According to r²SCAN with a full core hole, an O atom (neighbours Ga at 1.83 Å (which has 4 O), Ga at 1.90 Å (4 O), Zn at 2.00 Å (4 O); 2.4 Å from the defect) at an O vacancy (charge +2; the missing O was bonded to 2 Ga and 1 Zn; nearest metals Ga at 2.3 Å, Zn at 2.4 Å, Ga at 2.6 Å, Ga at 3.5 Å and Ga at 3.6 Å) in amorphous phase of In-Ga-Zn-O with 1:4:1 cation stoichiometry (remark: such values missed their lab check; a learned potential made the glass) has a shift of the onset of the O K-edge absorption (relative to the same atom without the defect) of 0.13 eV and a shift of the centroid of the O K-edge absorption (relative to the same atom without the defect) of -0.21 eV.

According to LAK with a full core hole on r²SCAN geometries, an O atom (neighbours Zn at 1.91 Å (which has 4 O), Zn at 1.93 Å (4 O), Zn at 1.96 Å (4 O); 3.11 Å from the defect) at an O vacancy (charge +2; the missing O was bonded to 2 In and 2 Zn; nearest metals Zn at 1.8 Å, In at 2.6 Å, Zn at 2.6 Å, In at 2.7 Å and In at 3.4 Å) in amorphous phase of In-Ga-Zn-O with 2:1:3 cation stoichiometry (remark: such values missed their lab check; a learned potential made the glass; includes a lasting rearrangement of the glass) has a shift of the onset of the O K-edge absorption (relative to the same atom without the defect) of -0.50 eV and a shift of the centroid of the O K-edge absorption (relative to the same atom without the defect) of -0.08 eV.

According to r²SCAN with a full core hole, an O atom (of a hydroxyl; neighbours In at 2.10 Å (which has 5 O), In at 2.17 Å (5 O), In at 2.27 Å (6 O); H at 0.997 Å; 1.0 Å from the defect) at interstitial H (charge +1; as a hydroxyl; nearest metals In at 2.4 Å, In at 2.5 Å, Ga at 2.6 Å, In at 2.8 Å and In at 3.0 Å) in amorphous phase of In-Ga-Zn-O with 2:1:1 cation stoichiometry (remark: such values missed their lab check; a learned potential made the glass) has a shift of the onset of the O K-edge absorption (relative to the same atom without the defect) of 2.18 eV and a shift of the centroid of the O K-edge absorption (relative to the same atom without the defect) of 1.01 eV.

At the r²SCAN with a full core hole level, an O atom (of a hydroxyl; neighbours Zn at 2.02 Å (which has 4 O), Zn at 2.04 Å (4 O), Zn at 2.20 Å (5 O); H at 0.972 Å; 0.97 Å from the defect) at interstitial H (charge +1; as a hydroxyl; nearest metals Zn at 2.4 Å, Zn at 2.4 Å, Zn at 2.6 Å, Zn at 2.7 Å and Zn at 2.7 Å) in non-crystalline In-Zn oxide of metal composition In:Zn = 1:5 (remark: such values missed their lab check; a learned potential made the glass) shows a shift of the onset of the O K-edge absorption (relative to the same atom without the defect) of 1.73 eV and a shift of the centroid of the O K-edge absorption (relative to the same atom without the defect) of 0.67 eV.

According to LAK with a full core hole on r²SCAN geometries, an O atom (neighbours Ga at 2.00 Å (which has 5 O), In at 2.03 Å (5 O), In at 2.22 Å (6 O); 2.71 Å from the defect) at an O vacancy (charge 0; the missing O was bonded to 2 In and 1 Ga; nearest metals In at 1.7 Å, Ga at 1.9 Å, In at 2.4 Å, In at 3.4 Å and In at 3.4 Å) in non-crystalline In-Ga oxide of metal composition In:Ga = 2:1 (remark: such values missed their lab check; a learned potential made the glass; it may ionize in a larger cell) has a shift of the onset of the O K-edge absorption (relative to the same atom without the defect) of -0.57 eV and a shift of the centroid of the O K-edge absorption (relative to the same atom without the defect) of -0.08 eV.

At the r²SCAN with half a core hole level, an O atom (of a hydroxyl; neighbours Ga at 1.93 Å (which has 4 O), Zn at 2.07 Å (4 O), Zn at 2.31 Å (5 O); H at 0.969 Å; 0.97 Å from the defect) at interstitial H (charge +1; as a hydroxyl; nearest metals Ga at 2.5 Å, Zn at 2.6 Å, Zn at 2.9 Å, Zn at 2.9 Å and Zn at 3.0 Å) in amorphous Ga-Zn oxide (Ga:Zn = 1:5) (remark: such values missed their lab check; a learned potential made the glass) shows a shift of the onset of the O K-edge absorption (relative to the same atom without the defect) of 2.47 eV and a shift of the centroid of the O K-edge absorption (relative to the same atom without the defect) of 1.44 eV.

According to r²SCAN with half a core hole, an O atom (of a hydroxyl; neighbours In at 2.02 Å (which has 4 O), In at 2.12 Å (5 O); H at 0.996 Å; 1.0 Å from the defect) at interstitial H (charge +1; as a hydroxyl; nearest metals Zn at 2.4 Å, In at 2.5 Å, In at 2.7 Å, In at 2.7 Å and Zn at 3.6 Å) in amorphous InGaZnO4 of low density (5.24 g/cm³) (remark: such values missed their lab check; a learned potential made the glass) has a shift of the onset of the O K-edge absorption (relative to the same atom without the defect) of 1.91 eV and a shift of the centroid of the O K-edge absorption (relative to the same atom without the defect) of 1.47 eV.

At the LAK with a full core hole on r²SCAN geometries level, an O atom (neighbours Zn at 1.93 Å (which has 4 O), In at 2.11 Å (6 O), In at 2.15 Å (5 O), In at 2.53 Å (4 O); 3.1 Å from the defect) at an O vacancy (charge 0; the missing O was bonded to 4 In; nearest metals In at 1.8 Å, In at 2.1 Å, In at 2.2 Å, In at 2.8 Å and In at 3.5 Å) in amorphous phase of In-Ga-Zn-O with 4:1:1 cation stoichiometry (remark: such values missed their lab check; a learned potential made the glass; includes a lasting rearrangement of the glass) shows a shift of the onset of the O K-edge absorption (relative to the same atom without the defect) of -0.80 eV and a shift of the centroid of the O K-edge absorption (relative to the same atom without the defect) of -0.15 eV.

At the r²SCAN with half a core hole level, an O atom (neighbours Ga at 1.86 Å (which has 4 O), Ga at 1.88 Å (4 O), Zn at 1.90 Å (3 O); 2.85 Å from the defect) at an O vacancy (charge +2; the missing O was bonded to 1 In, 1 Ga and 2 Zn; nearest metals Ga at 2.5 Å, In at 2.6 Å, Zn at 2.6 Å, Zn at 3.4 Å and Ga at 3.5 Å) in amorphous phase of In-Ga-Zn-O with 1:2:1 cation stoichiometry (remark: such values missed their lab check; a learned potential made the glass) shows a shift of the onset of the O K-edge absorption (relative to the same atom without the defect) of -0.10 eV and a shift of the centroid of the O K-edge absorption (relative to the same atom without the defect) of -0.02 eV.

According to r²SCAN with a full core hole, an O atom (neighbours Ga at 1.86 Å (which has 4 O), Ga at 1.88 Å (4 O), Zn at 2.02 Å (4 O); 3.78 Å from the defect) at an O vacancy (charge 0; the missing O was bonded to 1 Ga and 2 Zn; nearest metals Zn at 1.4 Å, Ga at 1.5 Å, Zn at 2.2 Å, Ga at 3.2 Å and Ga at 3.5 Å) in non-crystalline Ga-Zn oxide of metal composition Ga:Zn = 1:2 (remark: such values missed their lab check; a learned potential made the glass) has a shift of the onset of the O K-edge absorption (relative to the same atom without the defect) of -0.12 eV and a shift of the centroid of the O K-edge absorption (relative to the same atom without the defect) of 0.08 eV.

At the r²SCAN with half a core hole level, an O atom (neighbours Ga at 1.86 Å (which has 4 O), Zn at 1.93 Å (4 O), In at 2.13 Å (3 O); 2.64 Å from the defect) at an O vacancy (charge 0; the missing O was bonded to 1 In and 2 Zn; nearest metals Zn at 1.6 Å, Zn at 1.7 Å, In at 1.8 Å, Zn at 2.8 Å and In at 3.0 Å) in amorphous phase of In-Ga-Zn-O with 1:1:4 cation stoichiometry (remark: such values missed their lab check; a learned potential made the glass) shows a shift of the onset of the O K-edge absorption (relative to the same atom without the defect) of -0.19 eV and a shift of the centroid of the O K-edge absorption (relative to the same atom without the defect) of -0.11 eV.

At the LAK with a full core hole on r²SCAN geometries level, an O atom (of a hydroxyl; neighbours In at 2.13 Å (which has 5 O), Zn at 2.16 Å (4 O), In at 2.22 Å (5 O); H at 0.976 Å; 0.98 Å from the defect) at interstitial H (charge +1; as a hydroxyl; nearest metals In at 2.6 Å, In at 2.7 Å, Zn at 2.9 Å, In at 3.2 Å and In at 3.3 Å) in amorphous phase of In-Ga-Zn-O with 4:2:3 cation stoichiometry (remark: such values missed their lab check; a learned potential made the glass) shows a shift of the onset of the O K-edge absorption (relative to the same atom without the defect) of 2.60 eV and a shift of the centroid of the O K-edge absorption (relative to the same atom without the defect) of 0.97 eV.

According to r²SCAN with half a core hole, an O atom (neighbours Zn at 1.90 Å (which has 4 O), In at 2.07 Å (5 O), In at 2.11 Å (5 O); 2.89 Å from the defect) at an O vacancy (charge +2; the missing O was bonded to 3 In and 1 Zn; nearest metals Zn at 2.1 Å, In at 2.5 Å, In at 2.6 Å, In at 2.8 Å and Zn at 3.1 Å) in amorphous phase of In-Ga-Zn-O with 5:1:3 cation stoichiometry (remark: such values missed their lab check; a learned potential made the glass; includes a lasting rearrangement of the glass) has a shift of the onset of the O K-edge absorption (relative to the same atom without the defect) of -0.65 eV and a shift of the centroid of the O K-edge absorption (relative to the same atom without the defect) of 0.13 eV.

At the LAK with a full core hole on r²SCAN geometries level, an O atom (neighbours In at 2.06 Å (which has 5 O), In at 2.14 Å (5 O), In at 2.36 Å (6 O), In at 2.42 Å (6 O); 3.62 Å from the defect) at an O vacancy (charge +2; the missing O was bonded to 4 In; nearest metals In at 2.1 Å, In at 2.2 Å, In at 2.4 Å, In at 2.6 Å and In at 3.5 Å) in non-crystalline In-Ga oxide of metal composition In:Ga = 3:1 (remark: such values missed their lab check; a learned potential made the glass; the structure isn't a minimum in HSE06) shows a shift of the onset of the O K-edge absorption (relative to the same atom without the defect) of -0.09 eV and a shift of the centroid of the O K-edge absorption (relative to the same atom without the defect) of -0.24 eV.

At the LAK with a full core hole on r²SCAN geometries level, an O atom (neighbours Ga at 1.93 Å (which has 4 O), Ga at 1.94 Å (4 O), Ga at 1.97 Å (4 O), Zn at 2.20 Å (4 O); 1.89 Å from the defect) at an O vacancy (charge +2; the missing O was bonded to 2 Ga and 1 Zn; nearest metals Ga at 1.7 Å, Ga at 2.0 Å, Zn at 2.3 Å, Ga at 2.6 Å and Ga at 2.7 Å) in non-crystalline Ga-Zn oxide of metal composition Ga:Zn = 1:1 (remark: such values missed their lab check; a learned potential made the glass) shows a shift of the onset of the O K-edge absorption (relative to the same atom without the defect) of 0.24 eV and a shift of the centroid of the O K-edge absorption (relative to the same atom without the defect) of -0.41 eV.

At the r²SCAN with half a core hole level, an O atom (neighbours In at 2.06 Å (which has 4 O), In at 2.21 Å (5 O), In at 2.21 Å (6 O), In at 2.37 Å (6 O); 2.76 Å from the defect) at an O vacancy (charge +2; the missing O was bonded to 4 In; nearest metals In at 2.2 Å, In at 2.4 Å, In at 2.5 Å, In at 2.5 Å and In at 3.0 Å) in amorphous phase of In-Ga-Zn-O with 3:2:1 cation stoichiometry (remark: such values missed their lab check; a learned potential made the glass) shows a shift of the onset of the O K-edge absorption (relative to the same atom without the defect) of -1.06 eV and a shift of the centroid of the O K-edge absorption (relative to the same atom without the defect) of 0.02 eV.

According to r²SCAN with a full core hole, an O atom (neighbours In at 2.08 Å (which has 5 O), In at 2.20 Å (6 O), In at 2.29 Å (5 O), In at 2.45 Å (6 O); 2.32 Å from the defect) at an O vacancy (charge +2; the missing O was bonded to 4 In; nearest metals In at 2.5 Å, In at 2.5 Å, In at 2.5 Å, In at 2.7 Å and In at 3.5 Å) in a-In2O3 (remark: such values missed their lab check; a learned potential made the glass) has a shift of the onset of the O K-edge absorption (relative to the same atom without the defect) of -0.75 eV and a shift of the centroid of the O K-edge absorption (relative to the same atom without the defect) of -0.32 eV.

At the r²SCAN with a full core hole level, an O atom (neighbours Ga at 1.86 Å (which has 5 O), Ga at 1.93 Å (5 O), In at 2.44 Å (6 O); 2.87 Å from the defect) at an O vacancy (charge +2; the missing O was bonded to 1 In and 2 Ga; nearest metals Ga at 2.1 Å, Ga at 2.4 Å, Ga at 2.8 Å, In at 3.2 Å and Ga at 3.4 Å) in non-crystalline In-Ga oxide of metal composition In:Ga = 1:2 (remark: such values missed their lab check; a learned potential made the glass; includes a lasting rearrangement of the glass) shows a shift of the onset of the O K-edge absorption (relative to the same atom without the defect) of -0.66 eV and a shift of the centroid of the O K-edge absorption (relative to the same atom without the defect) of -0.15 eV.

According to r²SCAN with a full core hole, an O atom (of a hydroxyl; neighbours Ga at 1.83 Å (which has 4 O), In at 2.18 Å (5 O); H at 0.986 Å; 0.99 Å from the defect) at interstitial H (charge +1; as a hydroxyl; nearest metals Ga at 2.3 Å, Ga at 2.5 Å, Zn at 2.6 Å, In at 2.7 Å and Zn at 3.2 Å) in amorphous phase of In-Ga-Zn-O with 2:2:1 cation stoichiometry (remark: such values missed their lab check; a learned potential made the glass) has a shift of the onset of the O K-edge absorption (relative to the same atom without the defect) of 1.10 eV and a shift of the centroid of the O K-edge absorption (relative to the same atom without the defect) of 0.82 eV.

According to r²SCAN with a full core hole, an O atom (neighbours Ga at 1.84 Å (which has 4 O), Ga at 1.87 Å (4 O), Zn at 2.06 Å (2 O); 3.32 Å from the defect) at an O vacancy (charge 0; the missing O was bonded to 2 Ga and 2 Zn; nearest metals Zn at 1.6 Å, Zn at 1.6 Å, Ga at 1.9 Å, Ga at 2.5 Å and Ga at 3.5 Å) in non-crystalline Ga-Zn oxide of metal composition Ga:Zn = 2:1 (remark: such values missed their lab check; a learned potential made the glass) has a shift of the onset of the O K-edge absorption (relative to the same atom without the defect) of -0.50 eV and a shift of the centroid of the O K-edge absorption (relative to the same atom without the defect) of -0.06 eV.

At the r²SCAN with a full core hole level, an O atom (neighbours Ga at 1.88 Å (which has 5 O), Ga at 1.89 Å (4 O), Ga at 1.95 Å (4 O); 2.91 Å from the defect) at an O vacancy (charge 0; the missing O was bonded to 3 Ga; nearest metals Ga at 2.1 Å, Ga at 2.1 Å, Ga at 2.3 Å, Ga at 3.0 Å and Ga at 3.2 Å) in a-Ga2O3 (remark: such values missed their lab check; a learned potential made the glass) shows a shift of the onset of the O K-edge absorption (relative to the same atom without the defect) of -0.47 eV and a shift of the centroid of the O K-edge absorption (relative to the same atom without the defect) of -0.17 eV.

At the LAK with a full core hole on r²SCAN geometries level, an O atom (of a hydroxyl; neighbours Ga at 1.86 Å (which has 4 O), Ga at 1.90 Å (5 O); H at 0.983 Å; 0.98 Å from the defect) at interstitial H (charge +1; as a hydroxyl; nearest metals Ga at 2.4 Å, Ga at 2.6 Å, Ga at 2.6 Å, Ga at 2.8 Å and Ga at 3.4 Å) in amorphous Ga-Zn oxide (Ga:Zn = 5:1) (remark: such values missed their lab check; a learned potential made the glass; includes a lasting rearrangement of the glass) shows a shift of the onset of the O K-edge absorption (relative to the same atom without the defect) of 1.53 eV and a shift of the centroid of the O K-edge absorption (relative to the same atom without the defect) of 0.99 eV.

According to r²SCAN with a full core hole, an O atom (neighbours Zn at 2.01 Å (which has 3 O), In at 2.12 Å (5 O), In at 2.15 Å (6 O), In at 2.30 Å (6 O); 2.71 Å from the defect) at an O vacancy (charge 0; the missing O was bonded to 2 In, 1 Ga and 1 Zn; nearest metals Zn at 1.6 Å, Ga at 1.7 Å, In at 2.4 Å, In at 2.6 Å and In at 3.5 Å) in amorphous phase of In-Ga-Zn-O with 2:3:1 cation stoichiometry (remark: such values missed their lab check; a learned potential made the glass) has a shift of the onset of the O K-edge absorption (relative to the same atom without the defect) of 0.00 eV and a shift of the centroid of the O K-edge absorption (relative to the same atom without the defect) of 0.00 eV.

At the r²SCAN with half a core hole level, an O atom (neighbours Zn at 1.90 Å (which has 3 O), Zn at 1.97 Å (4 O), Zn at 2.02 Å (4 O), Zn at 2.05 Å (4 O); 2.74 Å from the defect) at an O vacancy (charge +2; the missing O was bonded to 1 Ga and 3 Zn; nearest metals Zn at 2.3 Å, Zn at 2.5 Å, Zn at 2.6 Å, Ga at 2.8 Å and Zn at 3.2 Å) in amorphous phase of In-Ga-Zn-O with 1:3:6 cation stoichiometry (remark: such values missed their lab check; a learned potential made the glass; includes a lasting rearrangement of the glass) shows a shift of the onset of the O K-edge absorption (relative to the same atom without the defect) of 0.13 eV and a shift of the centroid of the O K-edge absorption (relative to the same atom without the defect) of -0.08 eV.